Computed values

film of NaBr (100) on Al4CO4 (010) by r2SCAN+rVV10 with HSE06 band edges => valence offset (film less substrate) -0.453 eV, conduction offset (film less substrate) -0.324 eV
Fm-3m KCl(110) on Fd-3m La2Hf2O7(110) by r2SCAN+rVV10 with HSE06 band edges => valence offset (film less substrate) -0.473 eV, conduction offset (film less substrate) 0.216 eV